formula	space group	case	functional	remark	result
rhombohedral BaHgO₂	R-3m, rhombohedral	K_Ba	the study of a defect (r2SCAN, against HSE06's band edges, with one trapped carrier's self-interaction removed)	-	ΔEf of the defect at midgap under optimal growth conditions for its formation 0.56 eV
BaZnBr4	Pnna	-	r2SCAN+rVV10	-	magnetic moment per atom 0.00 μ_B/atom
monoclinic Cs₂CdBr₆	P2/m, monoclinic	-	HSE06	-	calculated bandgap 2.56 eV
rhombohedral Ac₂BiI₂	R-3m, rhombohedral	-	rev-vdW-DF2	-	isolated-layer ionization energy IE (work function if metallic) 3.77 eV; work function difference ΔΦ between the two faces of a free-standing layer 0.00 eV; calculated band gap increase from bulk to freestanding monolayer 0.00 eV; isolated-layer net areal moment density m/A 0 μB per nm²
GaSb under +1.6% strain	-	-	VASP (HSE06, coarse mesh)	-	radiative coefficient B 2.03 10⁻¹⁰ cm³/s; base-10 logarithm of the direct hole Auger coefficient -28.08 cm⁶/s; energy of the lowest X or L valley above the Γ valley 0.274 eV
cation-first junction between Al₄AsSb₃ and underlying GaSb held at +0.9% strain	-	-	our DFT code (LDA)	positive if it keeps its carrier in the second material	valence band offset 0.446 eV; CBM offset 0.417 eV
hexagonal ThAuSi	P-6m2, hexagonal	-	PBE	-	formation energy from the elements -0.79 eV atom⁻¹
orthorhombic La₄NiN	Cmc2₁, orthorhombic	(021) slab	r2SCAN	-	surface energy per unit area 0.68 J m⁻²
orthorhombic VCoAs	Pnma, orthorhombic	-	r2SCAN	-	volume per atom 12.9 Å^3/atom
ThTcRuP2	I-4m2	(001) surface	RPBE	-	RPBE molecular adsorption energy of N₂ -0.57 eV
SnSe, doped with 10^19.6 cm⁻³ Ag, grown at 495 °C with anion share 1	-	-	VASP (PBEsol with hybrid band edges)	-	base-10 logarithm of the hole concentration per cm³ 19.58; base-10 logarithm of the compensating charge per cubic centimeter 17.58; dopant supersaturation 0.113 eV
tetragonal Rh₂BeH₂	I4/mmm, tetragonal	(001) slab	PBE	-	surface energy per unit area 1.42 J m⁻²